Within DFT-r2SCAN, TiVWAl (#216) is found to have a second-order elastic constant C11 of 242 GPa, a second-order elastic constant C12 of 131 GPa and a second-order elastic constant C44 of 107 GPa.
Sr2IrPd3As4 (#115) was studied in DFT-r2SCAN, where its B equals 95.7 GPa.
CdOH (C2/m) was studied in r2SCAN+rVV10, where its conduction-band effective mass at 18° from the c axis equals 0.26 m₀, its electron effective mass m* along a direction tilted 18° from the reciprocal axis a* equals 0.53 m₀ and its effective electron mass in the b direction equals 0.77 m₀.
Within DFT-r2SCAN, Ti2MoIr (#123) is found to have a Drude plasma frequency of 5.38 eV, a Fermi velocity v_F (rms) of 5.03 ×10⁵ m/s, a resistivity–mean free path product (ρλ) of 9.98 ×10⁻¹⁶ Ω m², a min. plasma freq. of 5.00 eV, a max. plasma freq. of 6.08 eV and a ρλ along the most favorable axis of 7.91 ×10⁻¹⁶ Ω m².
Tl2RuBr6 (#128) was studied in r2SCAN+rVV10, where its cell volume per atom equals 29 A^3/atom.
Within DFT-r2SCAN, Ta2V4C3As3 (#15) is found to have a calculated E_g of 0.0 eV.
Ca5Zn2Al (I4/mcm) was studied in DFT-r2SCAN, where its mean Bader charge on calcium atoms equals 1.26 e, its mean Bader charge on zinc atoms equals -1.67 e and its mean Bader charge on aluminum atoms equals -2.97 e.
Mg6PdIn5 (#65) was studied in DFT-r2SCAN, where its absorption cross section per unit volume of a small sphere in water from 400 to 700 nm equals 8.8 μm²/μm³ and its absorption cross section per unit volume of a small sphere in water from 700 to 1350 nm equals 2.6 μm²/μm³.
hexagonal BaCl2 was studied in r2SCAN+rVV10, where its m_n* parallel to the (001) plane equals 0.68 m₀ and its electron effective mass m_e* along the c direction equals 0.50 m₀.
Na3Sr3AlAs4 (#186) was studied in r2SCAN+rVV10, where its average atomic basin volume of sodium from Bader analysis equals 11.5 Å3, its average atomic basin volume of strontium from Bader analysis equals 20.5 Å3, its average atomic basin volume of aluminum from Bader analysis equals 7.7 Å3 and its average atomic basin volume of arsenic from Bader analysis equals 48.5 Å3.
Within DFT-r2SCAN, BaCaZrSnO6 (#216) is found to have a calculated lowest direct bandgap including spin-orbit interaction of 4.82 eV.
SrC2 (#71) was studied in r2SCAN shifted to the HSE06 gap, where its direct-transition absorption onset at α = 1 × 10⁴ cm⁻¹ equals 4.28 eV, its calculated offset of the absorption onset above the band gap equals 0.36 eV, its direct-transition absorption onset at α = 10 × 10⁴ cm⁻¹ equals 4.73 eV, its optical absorption coefficient for vertical transitions at a wavelength of 589 nm equals 0.00 per μm and its ideal solar cell efficiency for a 0.5 μm thick absorber with direct absorption only equals 0.0 %.